Simulation summary

1. monoclinic gallium oxide, (V(O) + V(O)) complex, charge +1, spin 1/2, on the O site with 3 Ga at a mean 1.91 Å and the O site with 3 Ga at a mean 1.87 Å, about C1 symmetry, nucleus: O with 4 Ga at 1.91 to 2.08 Å, 4.23 Å from the atom with the most spin: r2SCAN on HSE06 geometries (remark: this charge is never the stable one; in a test radical the isotropic part was over 25% off the all-electron value) isotropic ¹⁷O hyperfine coupling a -39.0 MHz, axial ¹⁷O hyperfine coupling b (A∥ = a + 2b) -3.87 MHz
2. alpha-Al2O3 in R-3c, Hf on Al's site next to interstitial O, charge +2, spin 1/2, about C1 symmetry, nucleus: O with 4 Al at 1.87 to 2.03 Å, 3.55 Å from the atom with the most spin: HSE isotropic ¹⁷O hyperfine coupling a -4.10 MHz, axial ¹⁷O hyperfine coupling b (A∥ = a + 2b) -2.98 MHz, quadrupole coupling eQVzz/h of ¹⁷O 2.29 MHz, field-gradient asymmetry η 0.72, net spin on the atom (in its Voronoi cell) 0.016 electrons, net s spin on the atom (in its PAW sphere) 0.001 electrons
3. HfO2 in Pca21, Mg on Hf's site next to Ta on Hf's site, charge -2, spin 1/2, about C1 symmetry, nucleus: O with 3 Hf at 2.11 to 2.20 Å and 1 Ta at 2.24 Å, 2.24 Å from the atom with the most spin: HSE (remark: the electron may be partly the host's own) isotropic ¹⁷O hyperfine coupling a -0.24 MHz, axial ¹⁷O hyperfine coupling b (A∥ = a + 2b) -3.92 MHz, quadrupole coupling eQVzz/h of ¹⁷O -0.85 MHz, field-gradient asymmetry η 0.87, net spin on the atom (in its Voronoi cell) 0.040 electrons, net p spin on the atom (in its PAW sphere) 0.010 electrons
4. monoclinic zirconia in P21/c, (Nb(Zr) + La(Zr)) complex, charge -1, spin 1/2, about C1 symmetry, nucleus: O with 3 Zr at 2.08 to 2.35 Å, 1 Nb at 2.25 Å and 1 O at 2.39 Å, 2.25 Å from the atom with the most spin: r2SCAN on HSE06 geometries (remark: in a test radical the isotropic part was over 25% off the all-electron value) isotropic ¹⁷O hyperfine coupling a -2.85 MHz, axial ¹⁷O hyperfine coupling b (A∥ = a + 2b) -2.98 MHz
5. magnesium oxide in Fm-3m, (V(O) + Ga(Mg)) complex, charge 0, spin 1/2, about C4v symmetry, nucleus: O with 6 Mg at 2.10 to 2.12 Å, 3.5 Å from the atom with the most spin, mean of 4 alike: PBEsol on HSE06 geometries isotropic ¹⁷O hyperfine coupling a -4.53 MHz, axial ¹⁷O hyperfine coupling b (A∥ = a + 2b) -0.94 MHz, quadrupole coupling eQVzz/h of ¹⁷O -0.38 MHz, net spin on the atom (in its Voronoi cell) 0.007 electrons